| compound | space group | case | functional | remark | ΔHf [eV/atom] |
|---|---|---|---|---|---|
| LaOBiS2 | No. 129 | - | MACE-MPA-0+D3(BJ) (machine-learned potential) | - | -2.0 |
| SbAsS3 | No. 31 | - | PBE+D3(BJ) | - | -0.3 |
| Sc5InN6 | No. 12 | - | rSCAN | doubtful: it includes the strain energy of another functional's geometry | -1.8 |
| ordered Ta0.5Nb0.5Co3 | No. 123 | - | DFT-PBE | - | -0.2 |
| NaLiCO3 | No. 12 | - | DFT (r2SCAN) | - | -1.9 |
| ZnSiN2 | R-3m | - | PET-OMat-S (machine-learned potential) | - | -0.4 |
| BiSbSeTe2 | No. 12 | - | PET-OMat-S (machine-learned potential) | doubtful: it includes the strain energy of another functional's geometry | -0.2 |
| Mg3Si2GeP6 | No. 157 | - | DFT-PBEsol | - | -0.2 |
| Si6C3SnGe2 | No. 8 | - | DFT-PBE | - | 0.4 |
| LiSbSe2 | No. 8 | - | SevenNet-0 (machine-learned potential) | doubtful | -0.6 |
| PdNi4 | No. 12 | - | PET-OMat-S (machine-learned potential) | - | 0.0 |
| Sr3Zr2SnO9 | No. 65 | - | TPSS | doubtful: it includes the strain energy of another functional's geometry | -3.0 |
| MgYRu | Cmcm | - | DFT-PBEsol | - | -0.1 |
| In2TeSe | R3m | sheet, 1 layer | r2SCAN+D4 | - | -0.5 |
| NaAg3Sb4Se7S | No. 160 | - | r2SCAN+D3(BJ) | doubtful: it includes the strain energy of another functional's geometry | -0.3 |
| InGa3SbP3 | R3m | - | DFT (r2SCAN) | - | -0.3 |
| InGaAl4N6 | No. 8 | - | PBE+D3(BJ) | doubtful: it includes the strain energy of another functional's geometry | -1.2 |
| Hf4CN3 | No. 65 | - | DFT-PBE | - | -1.6 |
| Mg5ZnO6 | No. 12 | - | DFT-PBE | - | -2.5 |
| ZrSn3S8 | No. 10 | - | r2SCAN+D3(BJ) | - | -0.9 |
| Ta2HfNbCo6Ga2 | P3m1 | - | AM05 | - | -0.4 |
| Hf2CO | R-3m | - | DFT (LDA) | doubtful: it includes the strain energy of another functional's geometry | -2.0 |
| ordered Ga0.2Al0.8P | No. 44 | - | MACE-MPA-0+D3(BJ) (machine-learned potential) | - | -0.5 |
| TiNb3Ru6Al2 | No. 164 | - | rev-vdW-DF2 | doubtful: it includes the strain energy of another functional's geometry | -0.6 |